DFT results

| crystal | symmetry | system | method | remark | highest phonon wavenumber at q = 0 (without LO–TO splitting) [1/cm] | measured |
|---|---|---|---|---|---|---|
| Ba2CuAu | P63/mmc, No. 194 | +1.5% strain along [1-100], no Poisson relaxation | PBEsol | without LO-TO splitting | 142 | - |
| NaZnP | P-6m2 | - | PBEsol | without LO-TO splitting | 351 | - |
| InGa2B2Bi5 | R3m, No. 160 | - | PET-MAD-S 1.6 (machine-learned potential) | without LO-TO splitting | 458 | - |
| CuPN2 | I-42d | +1.6% uniaxial strain along [001] | r²SCAN | without LO-TO splitting | 1016 | - |
| SrMn2As2 | P-3m1 | - | HISS | not the ground state; doubtful: it relaxed to a cell whose proportions differ from the given one's by over 8%; without LO-TO splitting | 202 | - |
| VW2 | C2/m, No. 12 | - | PET-OMat-S (machine-learned potential) | without LO-TO splitting | 282 | - |
| Al2Ge2O7 | C2/m, No. 12 | - | PBEsol | without LO-TO splitting | 1101 | - |
| vanadium ditelluride | P-6m2, No. 187 | under biaxial strain of +2% in the (0001) plane | r2SCAN+rVV10 | without LO-TO splitting | 286 | - |
| Hf3ZrCN3 | Pmmm, No. 47 | - | PBEsol | without LO-TO splitting | 615 | - |
| CdBe2STe2 | C222, No. 21 | - | PET-OMAD-S (machine-learned potential) | without LO-TO splitting | 477 | - |
| GaAlWO6 | P-31c | - | MACE-MPA-0 (machine-learned potential) | without LO-TO splitting | 777 | - |
| L21 Zr2TiAl | - | - | PET-OMat-S (machine-learned potential) | without LO-TO splitting | 262 | - |
| Fe3Ge | Pm-3n, No. 223 | - | r²SCAN | without LO-TO splitting | 344 | - |
| BaPdPbSi2 | I4mm, No. 107 | - | SevenNet-l3i5 (machine-learned potential) | without LO-TO splitting | 280 | - |
| CaYCuS3 | C2/m, No. 12 | - | HSE06 | without LO-TO splitting | 309 | - |
| ordered HgSe0.25Te0.75 | P-4m2, No. 115 | - | PBEsol | without LO-TO splitting | 148 | - |
| rhombohedral perovskite LaCuO3 | - | - | HSE06 | without LO-TO splitting | 591 | - |
| RaBaSe2 | R-3m | on the lattice of RaSrSe2 | HSE06 | without LO-TO splitting | 146 | - |
| Ga5Al3Sb4As4 | Amm2, No. 38 | - | PBEsol | without LO-TO splitting | 341 | - |
| Al4PAs2Sb | P-4m2, No. 115 | using the Ga4PAs2Sb cell parameters | GFN1-xTB (tight binding) | without LO-TO splitting | 348 | - |
| YZnSn2 | P4/nmm, No. 129 | +1% biaxial strain in (001), no Poisson relaxation | HSE06 | without LO-TO splitting | 175 | - |
| cubic diamond (carbon) | - | under biaxial strain of -3% in the (110) plane | PBEsol | without LO-TO splitting | 1420 | unstrained C (diamond, Fd-3m): highest zone-centre phonon 1332 cm⁻¹ (single crystal, Raman) |
| MgHfIrIn | F-43m, No. 216 | - | HSE06 | without LO-TO splitting | 293 | - |
| WCu3 | Pm-3m, No. 221 | using the WRu3 cell parameters | r²SCAN | without LO-TO splitting | 152 | - |
| ordered W0.375Mo0.625 | C2, No. 5 | - | EAM (force field) | without LO-TO splitting | 278 | - |
| BaCu2Se2 | P-3m1, No. 164 | using the SrCu2Se2 cell parameters | SevenNet-0 (machine-learned potential) | without LO-TO splitting | 214 | - |
| In6AlAs6Sb | R3m, No. 160 | - | r²SCAN | without LO-TO splitting | 322 | - |
| 2H-tungsten ditelluride | - | [0001] axis strained uniaxially by -0.8% | rVV10 | without LO-TO splitting | 231 | - |
| SrScPt2Zn | I-4m2, No. 119 | - | SevenNet-0 (machine-learned potential) | without LO-TO splitting | 217 | - |
| ordered Si0.5Ge0.1Sn0.4 | I-4m2, No. 119 | 8 GPa | HSE06 | without LO-TO splitting | 410 | - |
| Sn2CGe | P63mc, No. 186 | -3.6% biaxial strain in (10-10), no Poisson relaxation | r²SCAN | without LO-TO splitting | 594 | - |
| Li2ZnGeS2Se2 | C2, No. 5 | - | PET-OMAD-S (machine-learned potential) | without LO-TO splitting | 403 | - |